PET-OMat-S (machine-learned potential) predicts that Ni₂GaSnAl (P2/m, no. 10) (1 + 1 superlattice) has a ΔH_f of -0.37 eV atom⁻¹. MACE-MPA-0 (machine-learned potential) predicts that Ca₂Co₃Pb (R3̄m, no. 166) has a G_Hill of 29.38 GPa, a Young's modulus E in the Hill approximation of 76.90 GPa, a C11 of 126.9 GPa, a C12 of 62.84 GPa, a C13 of 39.96 GPa and a C33 of 85.24 GPa.